According to HISS, a regular Sn-Al bond with added 2 F near the interface of amorphous Al2O3 on SnO(001) (0.7 Å into the SnO from interface 1) (remark: one site in one model; one charge is only metastable; the same calculation in HSE06 missed its lab check) has a thermodynamic charge-state transition energy (0/-2) from the valence band top of SnO of 0.48 eV.